DFT results

trigonal P<sub>2</sub>VW (#164); SOGGA; density of states N(E) averaged over approximately E<sub>F</sub> ± 0.4 eV: 0.413 states/eV per atom
β-YAl3 (R-3m); HSE; density of states N(E) averaged over approximately E<sub>F</sub> ± 0.4 eV: 0.289 states/eV per atom
triclinic AlW (#2), at the lattice parameters of WPt; r²SCAN; density of states N(E) averaged over approximately E<sub>F</sub> ± 0.4 eV: 0.463 states/eV per atom; direction-averaged Drude plasma frequency: 6.517 eV; ρ × λ (directional average): 9.035 10⁻¹⁶ Ω m²
Al6N3PAs2 (P31m); HSE; density of states N(E) averaged over approximately E<sub>F</sub> ± 0.4 eV: 0.050 states/eV per atom
orthorhombic Cu<sub>3</sub>O<sub>4</sub>Sr (#65); WC; density of states N(E) averaged over approximately E<sub>F</sub> ± 0.4 eV: 0.382 states/eV per atom; maximum atom-resolved spin moment: 0.000 μ_B
monoclinic Br<sub>4</sub>ClIZr<sub>2</sub> (#6); rVV10; density of states N(E) averaged over approximately E<sub>F</sub> ± 0.4 eV: 0.630 states/eV per atom; Voigt–Reuss–Hill shear modulus: 8.97 GPa; VRH Young's modulus: 22.59 GPa; highest zone-center phonon frequency of the computed cell: 286.3 cm^-1; ΔH<sub>mix</sub> relative to ZrIBr<sub>2</sub> (Ama2) and ZrClBr<sub>2</sub> (Ama2): 2.402 meV per atom; Poisson's ratio (Voigt–Reuss–Hill average): 0.260
trigonal N<sub>3</sub>NbTaV (#143); vdW-DF-cx; density of states N(E) averaged over approximately E<sub>F</sub> ± 0.4 eV: 0.283 states/eV per atom
monoclinic HfPtS<sub>8</sub>V<sub>2</sub> (#12); DFT-LDA; density of states N(E) averaged over approximately E<sub>F</sub> ± 0.4 eV: 0.500 states/eV per atom; spin polarisation in the vicinity of the Fermi level: 36.57 %; maximum atom-resolved spin moment: 0.876 μ_B